DFT results

Formula, Space group, Case, Method, Surface energy σ [J/m²]
HfTiNbN3, I4mm, "(110) surface, 8.7 Å film", DFT-PBEsol, 1.50